Formula & Space group & Functional & Result \\
\hline
PtNbGe & Pnma & DFT (r2SCAN) & current spin polarisation (positive for majority spin) 0.0 %; smallest principal value of the plasma frequency tensor 2.56 eV; ħω_p (largest principal component) 2.82 eV; resistivity scaling figure of merit ρ_0 × λ 20.8 10⁻¹⁶ Ω m²; resistivity–mean free path product along the most favorable axis 18.5 10⁻¹⁶ Ω m²; product of bulk resistivity and mean free path along the least favourable axis 23.6 10⁻¹⁶ Ω m² \\
Cu6RbP2 & P4/mmm & r2SCAN+rVV10 & current spin polarisation (positive for majority spin) 0.0 %; root mean square Fermi velocity 6.13 10⁵ m/s; smallest principal value of the plasma frequency tensor 1.09 eV; resistivity scaling figure of merit ρ_0 × λ 16.2 10⁻¹⁶ Ω m²; resistivity–mean free path product along the most favorable axis 11.1 10⁻¹⁶ Ω m²; product of bulk resistivity and mean free path along the least favourable axis 259.1 10⁻¹⁶ Ω m² \\
Ta2HfTe2 & I4mm & r2SCAN+rVV10 & current spin polarisation (positive for majority spin) 0.0 %; root mean square Fermi velocity 4.53 10⁵ m/s; smallest principal value of the plasma frequency tensor 0.92 eV; resistivity scaling figure of merit ρ_0 × λ 35.3 10⁻¹⁶ Ω m²; resistivity–mean free path product along the most favorable axis 24.8 10⁻¹⁶ Ω m²; product of bulk resistivity and mean free path along the least favourable axis 222.6 10⁻¹⁶ Ω m² \\
Al3V & I4/mmm & DFT (r2SCAN) & current spin polarisation (positive for majority spin) 0.0 %; smallest principal value of the plasma frequency tensor 1.42 eV; ħω_p (largest principal component) 2.58 eV; resistivity scaling figure of merit ρ_0 × λ 31.4 10⁻¹⁶ Ω m²; resistivity–mean free path product along the most favorable axis 24.2 10⁻¹⁶ Ω m²; product of bulk resistivity and mean free path along the least favourable axis 79.2 10⁻¹⁶ Ω m² \\